Calculated properties

Task: estimate the HSE06 hybrid DFT result for Cs2PtCl2Br2 (Pmm2) (-3% biaxial strain in the (001) plane) (remark: without LO-TO splitting).
Answer: highest zone-center phonon frequency 309 cm-1

Task: estimate the r2SCAN meta-GGA result for Cd3HgS2Te2 (P3m1, #156) (+2% strain along the [0001] axis, no transverse cell relaxation) (remark: without LO-TO splitting).
Answer: highest zone-center phonon frequency 266 cm-1

Q: What does DFT (PBEsol) give for TiCu2Ga (P63/mmc) (remark: without LO-TO splitting)?
A: The highest zone-center phonon frequency is 265 cm-1.

Task: estimate the PBE0+SOC result for ZnHfO3 (Amm2, #38) (remark: without LO-TO splitting).
Answer: highest zone-center phonon frequency 802 cm-1

Task: estimate the PET-OMAD-S (machine-learned potential) result for BaCdAgGe2 (I-4m2) (remark: without LO-TO splitting).
Answer: highest zone-center phonon frequency 208 cm-1

Q: What does r2SCAN+D3(BJ) give for Na2YSbO4 (P2/m, #10) (remark: without LO-TO splitting)?
A: The highest zone-center phonon frequency is 491 cm-1.

Task: estimate the rVV10 result for HfSn2SSe5 (P3m1, #156) (remark: without LO-TO splitting).
Answer: highest zone-center phonon frequency 295 cm-1

Task: estimate the DFT-LDA result for InBrI2 (P-1, #2) (remark: without LO-TO splitting).
Answer: highest zone-center phonon frequency 221 cm-1